Crystal & Case & Functional & Remark & Relative energy of the parent bulk polymorph, referenced to bulk monoclinic P21/c [meV per cation] \\
\hline
free-standing (112) slab of tetragonal (P42/nmc) HfO2 with 8 cation layers & indexed on a 3.6 × 3.6 × 5.2 Å cell, with 3 × (O added as a peroxide) on each face per 36 Å² cell & r2SCAN on r2SCAN+rVV10 geometries & not checked against measurements & 147.5 \\
free-standing (001) slab of tetragonal (P42/nmc) ZrO2 with 6 cation layers & indexed on a 3.6 × 3.6 × 5.2 Å cell, with 1 NH3 taken up on each face per 26 Å² cell & HSE06 on r2SCAN+rVV10 geometries & not checked against measurements & 95.3 \\
unsupported 8-cation-layer (101) slab cleaved from ferroelectric o-Hf0.5Zr0.5O2 (Pca21) & polar axis c, Hf and Zr in alternate planes, with 1 × (O²⁻ added on the positive face and O²⁻ taken off on the negative face) per 37 Å² cell & HSE06 on r2SCAN+rVV10 geometries & not checked against measurements & 66.5 \\